1. Sn2GeSi2 (space group C2/m): LDA (remark: doubtful: it includes the strain energy of another functional's geometry) ΔEf 0.1 eV per atom
2. La2NiGa6 (space group Fm-3m): PET-OMat-S (machine-learned potential) ΔEf -0.6 eV per atom
3. Ba2 S1 Se3 (space group #1): GGA-PBEsol ΔEf -1.4 eV per atom
4. Ca8 Rh1 (space group #225): GGA-PBEsol ΔEf -0.1 eV per atom